Computed values

According to r²SCAN, PuMg3Rh4 in P4/mmm has a V/N of 16 Å^3/atom.

At the r²SCAN level, a random solid solution of CuB0.893Al0.107Se2 in I-42d, No. 122 shows a V/N of 17 Å^3/atom.